Computed values

At the PBEsol on HSE06 geometries level, the C-K pair (C_{O}–K_{i}) in α-quartz silicon(IV) oxide (charge +1, spin 1, about C1 symmetry, nucleus: K with 6 O at 2.43 to 2.85 Å and 1 C at 2.75 Å, part of the defect, 2.75 Å from the atom with the most spin) shows an e²qQ/h of ³⁹K of -5.31 MHz and a spin density integrated over the atom's Voronoi cell of 0.037 electrons.